{"compound": "Σ7 (321)[-111] symmetric tilt grain boundary in diamond-cubic C", "method": "DFT (r2SCAN)", "remark": "from thin grains and few k-points, so it can be tenths of an eV off; the cell has a built-in field", "highest occupied eigenvalue relative to the bulk VBM [eV]": -0.13, "lowest unoccupied level minus the bulk CBM [eV]": -0.46}
{"compound": "Σ39 (111) twist grain boundary in diamond-cubic Si", "method": "DFT-PBEsol", "remark": "from thin grains and few k-points, so it can be tenths of an eV off", "highest occupied eigenvalue relative to the bulk VBM [eV]": -0.11, "lowest unoccupied level minus the bulk CBM [eV]": 0.13}